First-principles data

| Formula | Case | Theory | Remark | Result |
|---|---|---|---|---|
| beta-Ga₂O₃(010) bearing 5.8 terminal OH/nm² and 5.8 bridging OH/nm² | etch step *Ga + *OH + HI(g) → *Ga-I + H2O(g) (HI turning OH into H2O), lateral cell size: 1.37 nm² | RPBE//r2SCAN+rVV10 | not checked against measurements; a barrierless path may exist; a higher saddle may lie on the way; the saddle covers only a later part of the step | E_act (measured from the beginning of the reaction pathway) 0.08 eV; transition state energy E_TS referenced to the free reactants -0.39 eV |
| bare GaAs(110) | etch step *AsH2 + *AsH → *As + AsH3(g) (AsH3 forming from AsH2 and a neighbouring AsH; once the site has reacted with 3 HBr), 1.35 nm² cell | r2SCAN+rVV10 | not checked against measurements; the initial surface may have a lower form | reaction barrier height 0.53 eV |